We ran r²SCAN+rVV10 with HSE06 band edges on cubic RbF(100) on a rhombohedral Ba2NF(10-14) substrate and found that its valence band lineup (film measured from the substrate) is -5.49 eV and its conduction band lineup (film measured from the substrate) is 0.415 eV. When hexagonal WS2(0001) on a rhombohedral Al2O3(0001) substrate is calculated with r²SCAN+rVV10 with HSE06 band edges, the valence band lineup (film measured from the substrate) is 1.65 eV and the conduction band lineup (film measured from the substrate) is -5.05 eV. When hexagonal CdSe(11-20) on an orthorhombic La3TaO7(110) substrate is calculated with r²SCAN+rVV10 with HSE06 band edges, the valence band lineup (film measured from the substrate) is 0.595 eV and the conduction band lineup (film measured from the substrate) is -2.88 eV. We ran r²SCAN+rVV10 on cubic BaF2(110)/tetragonal LaOBr(001) and found that its interface separation energy is 0.221 J m-2, its d_min (film–substrate) is 3.36 Å and its interface dipole potential step ΔV is -0.0235 eV. We ran r²SCAN+rVV10 on Fm-3m BaS(100) on P-3m1 CaCd2Sb2(10-11) and found that its interface separation energy is 0.591 J m-2, its d_min (film–substrate) is 2.64 Å and its interface dipole potential step ΔV is -1.43 eV. We ran r²SCAN+rVV10 with HSE06 band edges on fcc Pt(110) on orthorhombic BaSiN2(010) (remark: this method failed a lab check: a barrier's change between two metals on one substrate) and found that its electron injection barrier is 3.70 eV and its hole injection barrier is 0.433 eV. When Sc6Mg2O (Fm-3m) is calculated with PBEsol, the average volume per atom is 20.3 Å³/atom. When cubic NaF(100)/tetragonal Cs2HgO2(001) is calculated with r²SCAN+rVV10, the interface separation energy is 0.352 J m-2, the d_min (film–substrate) is 2.42 Å and the interface dipole potential step ΔV is 1.74 eV.